Simulation summary

Crystal, Space group, Case, Method, Remark, Result
Al₈SbAs₇, F-43m, "Ir substitutional on Al, an ordered alloy, on the 16e site with 3 As + 1 Sb neighbours at a mean 2.49 Å", DD-RSH-CAM, -, "nearest-neighbour distance dNN of Ir (neighbour: As), charge +2 2.37 Å; off-center displacement of Ir (charge state +2) 0.07 Å; nearest-neighbour distance dNN of Ir (neighbour: As), charge +1 2.38 Å; off-center displacement of Ir (charge state +1) 0.09 Å; nearest-neighbour distance dNN of Ir (neighbour: As), charge 0 2.38 Å; off-center displacement of Ir (charge state 0) 0.23 Å"
amorphous Ga-Zn mixed oxide with a molar Ga-to-Zn ratio of 5:1, -, "O atom (bonded to 3 Ga; 3.82 Å from the defect) at an O vacancy holding one H (charge +1; as H on metal; the missing O was bonded to 2 Ga and 1 Zn; nearest metals Ga at 1.8 Å, Ga at 2.2 Å, Zn at 2.4 Å, Ga at 2.9 Å and Ga at 3.1 Å)", r2SCAN, "not checked against measurements; a learned potential made the glass; without the cell's charged background, about 0.2 eV higher per unit of positive charge; with the core hole its sign may differ", "initial-state oxygen 1s core-electron binding energy minus its mean value in the film without defects -0.05 eV; ΔEB(O 1s, initial state) with respect to the same site in the defect-free cell -0.03 eV"